Calculated properties

crystal & space group & system & theory & remark & result \\
\hline
amorphous In-Ga-Zn oxide (In:Ga:Zn = 2:2:1) & - & O atom (bonded to 1 In and 2 Ga; 3.84 Å from the defect) at interstitial H (charge -1; as H on metal; nearest metals In at 1.7 Å, Ga at 2.5 Å, Ga at 2.6 Å, Zn at 3.2 Å and Ga at 3.3 Å) & r²SCAN & such values missed their lab check; a learned potential made the glass; usually not the lowest form at this charge; includes a lasting rearrangement of the glass & quadrupole coupling C_Q of ¹⁷O 5.40 MHz; field-gradient asymmetry η 0.50 \\
non-crystalline In$_{2}$O$_{3}$ & - & In atom (bonded to 6 O; to 5 O without the defect; 3.78 Å from the defect) at interstitial H (charge +1; as a hydroxyl; nearest metals In at 2.6 Å, In at 2.6 Å, In at 2.8 Å, In at 2.8 Å and In at 3.5 Å) & LAK on r2SCAN geometries & such values missed their lab check, which had only other elements; a learned potential made the glass & quadrupole coupling C_Q of ¹¹⁵In -324 MHz \\
alpha-Al2O3 & R-3c & interstitial Ni, charge +2, 2 unpaired electrons, no free-carrier scattering, 1e20 defects/cm³, 300 K, relaxation-time approximation & r2SCAN + T-matrix and Boltzmann transport & this method missed its lab check on dopants that give free carriers; the defect's scattering is probably a little low; leaves out scattering by the defect's spin or reorientation & phonon frequency (below which 50% of the heat is carried) 3.9 THz; phonon mean free path (below which 50% of the heat is carried) 64 nm \\
an O vacancy holding one H in amorphous InGaZnO4 (cooled at 270 K/ps) & - & - & r²SCAN & a learned potential made the glass; not checked against measurements; in r2SCAN it would probably ionise first at some sites & standard deviation over sites of the lowest single-hop barrier (charge +1, from H on metal to a hydroxyl) 0.25 eV; standard deviation over sites of the lowest single-hop barrier (charge +1, H moves among the metals) 0.58 eV \\
TiCl$_{4}$ on hydroxylated SrO-terminated tetragonal SrTiO$_{3}$(001) with 3.3 μ2-OH (Sr–OH–Sr) and 3.3 lattice OH per nm² & - & molecularly adsorbed at 0.83 per nm² & r2SCAN+rVV10 & the real surface's reconstruction is left out; the surface is metastable, as it has a lower form; a bond of the surface opens & shortest bond from adsorbate Cl to surface Sr 3.01 Å; shortest bond from adsorbate Ti to surface O 1.84 Å; shortest hydrogen bond (O-H···Cl, from the surface's H to the acceptor) 1.94 Å; largest change in Ti-Cl bond length on adsorption 0.337 Å \\
clean W(110) & - & surface W atom (bonded to H and 10 W, and to C of the adsorbate; level with the adsorbate-free surface's top heavy atom) beside reacted SiH(NMe2)3 (split into C6H18N3Si (on W) and H (on W)), at a coverage of 0.88/nm² & PBEsol ΔSCF on r2SCAN+rVV10 geometries & its lab check passed, but had no case like this; other products may be lower & core-level W 4f7/2 binding energy (from the Fermi level, calibrated to one measured line) 31.33 eV; core-level W 4f7/2 binding-energy shift (relative to the substrate's own line) -0.06 eV \\
m-ZrO$_{2}$ (space group P21/c) with substitutional Al at 6.25% and Sc at 6.25% of cation sites plus charge-compensating vacancies at 3.12% of O sites & - & no applied stress, one SQS realization with cell contents Zr$_{28}$Al$_{2}$Sc$_{2}$O$_{62}$ & r2SCAN+rVV10 & - & effective coordination number of Al 5.3; mean bond length of Al 1.918 Å; effective coordination number of Zr 6.5; mean bond length of Zr 2.131 Å; effective coordination number of Sc 6.7; mean bond length of Sc 2.156 Å \\
the reaction SiCl2SiCl3* → SiCl3* + SiCl2* on Si-terminated TiSi(210) (axes b < c < a) & - & - & rev-vdW-DF2 & this method missed its lab check; an earlier saddle may be higher & activation barrier from the adsorbed reactant 0.53 eV \\
m-Hf$_{0.5}$Zr$_{0.5}$O$_{2}$ (111) slab in vacuum (P21/c, 3 cation layers) & - & Hf/Zr alternating plane by plane, after adsorption of 4 H$_{2}$O per side per 49 Å² cell & r2SCAN+rVV10 & not checked against measurements; sensitive to the arrangement of H; the k-mesh can miss a band edge & ionisation energy (face with the higher vacuum level) 6.44 eV; ionisation energy (face with the lower vacuum level) 6.33 eV; electron affinity (face with the higher vacuum level) 1.83 eV; electron affinity (face with the lower vacuum level) 1.72 eV; calculated band gap (counting any surface states) 4.60 eV \\
fourth transition state in the aqueous cleavage of the Si-O bond of Si(OSiH3)F2-OSiH3 (a cluster model of SiO2) by water (helped by H2PO4⁻) & - & 3 further explicit waters, etchant at 1 mol/L, associative path; at this point: Si-O breaks & B3LYP-D4/C-PCM & - & Si-O distance (bond to the leaving group) 2.269 Å; magnitude of the imaginary frequency 160 cm-1 \\
planar-constrained hexagonal h-AlN with 25% of the cations replaced by Mg and 12.5% by Ta & - & epitaxially strained to the (0001) plane of the wurtzite phase at +1% biaxial strain, single Al$_{30}$Mg$_{12}$Ta$_{6}$N$_{48}$ SQS & r²SCAN & the same calculation in HSE06 missed its lab check & calculated band gap (counting any defect levels) 0.97 eV \\
amorphous HfO$_{2}$ surface carrying 6.7 × 10¹⁴ OH/cm² & - & band of the O-H stretch of OH bonded to Hf (one mode per cell), lateral cell size 1.2 nm² & GGA-PBEsol & not checked against measurements; one small patch, and a learned potential made the glass & infrared intensity (per cell, field normal to the surface) 4.6 km/mol \\
amorphous SiO2 with 4.1 OH per nm² & - & reaction OH* + PhSH → SPh* + H2O (PhSH = benzenethiol), 1.45 nm² cell & HSE06-D3(BJ)//r2SCAN+rVV10 & r2SCAN+rVV10 missed its lab check on barriers; one patch of a glass that a learned potential made; the slab has a lower form & activation barrier (from the adsorbed state) 1.87 eV; transition-state energy (relative to the separated reactants) 0.76 eV \\
the reaction CCHCHCHCCH2CH2CO* → CCHCHCHCCHCH2CO* + H* on Rh(211) & - & - & RPBE//rev-vdW-DF2 & not checked against measurements & reaction energy (each species adsorbed separately) 0.00 eV \\
clean Ru(0001) & - & (tert-butyl)(dimethylamino)dimethylsilane adsorbed, lateral cell area: 1.01 nm² & transition-state theory on rev-vdW-DF2//r2SCAN+rVV10 & this method missed its lab check on desorption & Arrhenius activation energy of molecular desorption (250 °C) 0.95 eV; log10 of the rate constant of molecular desorption in s⁻¹ (150 °C) 8.5; log10 of the rate constant of molecular desorption in s⁻¹ (250 °C) 10.7; log10 of the rate constant of molecular desorption in s⁻¹ (350 °C) 12.2 \\
YAG (Y3Al5O12) & Ia-3d & W on Al's site, on the 16a site with 6 O neighbours at a mean 1.92 Å, in the growth that favours it most, with chemical potentials relative to the elements of 0 eV for W and -3.39 eV for Al & r2SCAN with HSE06 band edges & the defect may not keep this charge in a larger cell; not checked against measurements & formation energy with Fermi level at valence band top (charge -2) 14.69 eV; formation energy with Fermi level at valence band top (charge -3) 21.39 eV \\
gaseous Fe(OH) & - & name: hydroxoiron & ωB97M-V without VV10//ωB97X-D3(BJ) & a ground state's spin is unsure & dipole moment 1.12 D \\
an extra Co atom in amorphous Si3N4 & - & charge +1, Fermi level at mid-gap, mean over cells' lowest sites & r2SCAN+rVV10 on r2SCAN geometries & not checked against measurements; a learned potential made the glass; the guest binds to a flaw of the glass in some cells & solution energy (against bulk Co) 1.39 eV; solution energy (against a free Co atom) -3.50 eV \\
tantalum disilicide (TaSi$_{2}$) & P6$_{2}$22 & exactly stoichiometric & PBEsol + transition-state theory with r2SCAN vibrations & the same calculation in r2SCAN missed its lab check on diffusion in compounds; a lower path may exist & Arrhenius activation energy at 300 °C of the net-transport (not tracer) diffusivity of Ta (along c) 5.57 eV; log10 of the net-transport (not tracer) diffusivity of Ta in cm²/s at 100 °C (along c) -75.8; log10 of the net-transport (not tracer) diffusivity of Ta in cm²/s at 300 °C (along c) -49.5; log10 of the net-transport (not tracer) diffusivity of Ta in cm²/s at 400 °C (along c) -42.3 \\
Ti-for-Ru substitution at the Σ5 (310)[001] symmetric tilt grain boundary in RuAl of CsCl type & - & 1 solute atom per 0.84 nm² & RPBE & not checked against measurements & segregation energy from a substitutional site in bulk RuAl (negative if bound) (most stable site) -1.42 eV \\
N(CH$_{3}$)$_{2}$ adsorbed on the Si-terminated (112) surface of tetragonal MoSi$_{2}$ precovered with Si at 15.7 nm⁻² & - & simulation cell of 1.65 nm² in the surface plane & RPBE//rev-vdW-DF2 & the same calculation in rev-vdW-DF2 missed its lab check on clean surfaces; the surface itself rearranges; the layer rearranges into a lower form than its reference; the search may have missed a lower arrangement of the layer; the layer is metastable & formation energy (against CH4(g), NH3(g) and H2(g)) 1.26 eV \\
CuAl & C2/m & (310) surface, outer planes as cut: Al/Cu/Cu/Al2 at depths of 0.0/0.2/0.5/0.9 Å, axes: 12.1 × 4.1 × 6.9 Å & r2SCAN+rVV10//rev-vdW-DF2 & not checked against measurements & surface energy (at mid-range chemical potentials) 1.84 J/m² \\
MgO:Be (rock salt, 2 Be_Mg in 16 f.u.) & - & one quasi-random cell, (001) film clamped to the lattice of TiN, space group P1, pseudocubic axes a ≤ b & LDA & not checked against measurements & lattice constant a 4.171 Å; lattice constant b 4.179 Å; lattice constant c 4.114 Å; volume per formula unit 17.93 Å³; largest deviation of a cell angle from 90° 0.6 degrees \\
germanium (Ge) & Fd$\bar{3}$m & (111) biaxial tension, equal in-plane strains, zero out-of-plane normal stress & RPBE & - & mean in-plane true stress (at 0.8% biaxial strain) 1.06 GPa; mean in-plane true stress (at 2% biaxial strain) 2.48 GPa; mean in-plane true stress (at 4% biaxial strain) 4.42 GPa; mean in-plane true stress (at 6% biaxial strain) 5.98 GPa; mean in-plane true stress (at 8% biaxial strain) 7.24 GPa; mean in-plane true stress (at 10% biaxial strain) 8.16 GPa \\